{"formula": "a free-standing (001) film of 6 cation layers cut from polar orthorhombic (Pca21) Hf0.5Zr0.5O2", "case": "polar axis c, Hf and Zr in alternate planes, 1×2 cell, with 2 × (OH⁻ added on the positive face and H⁺ added on the negative face), doped with 1 Zn for Hf and 1 O vacancy per 53 Å² cell, dopants in the outermost cation layer at the polarization's positive face", "xc": "PBEsol on r2SCAN+rVV10 geometries", "remark": "not checked against measurements; the doped film is only metastable", "doping energy with wurtzite ZnO as Zn reservoir and monoclinic HfO2 as product phase [eV per Zn]": 0.363}
{"formula": "free-standing SnO2 in the rutile structure (P42/mnm, (110) slab, thickness = 6 cation layers)", "case": "2×1 cell, bare, doped with 1 Zn for Sn and 1 O vacancy per 43 Å² cell, dopants in the second cation layer", "xc": "r2SCAN on r2SCAN+rVV10 geometries", "remark": "not checked against measurements", "solution energy (taking up wurtzite ZnO and giving off rutile SnO2) [eV per Zn]": 2.188, "Δ(E_vac,near − E_vac,far) on doping (faces near to and far from the dopants) [eV]": -0.07}